First-principles data

Crystal; System; Functional; Remark; r(Ca_attacked–O_leaving) [Å]; Distance from the molecule-derived F to the attacked Ca site [Å]; Internuclear distance r from the transferred H to the F of the attacking molecule [Å]; Distance d(O–H) between the leaving and transferred atoms [Å]
amorphous CaMgSi2O6; reaction Ca-O + HF → Ca-F + H-O of one molecule with one Ca-O bond, at one 2.43 Å bond picked as typical, with the attacked Ca bonded to 7 O, and the leaving O to 1 Si and 3 Ca at angles of 105°, 110° and 117° to the bond, with the molecule beside it, before it reacts; r2SCAN+rVV10; "a learned potential made the glass; other bonds change too"; 2.38; 2.37; 1.21; 3.94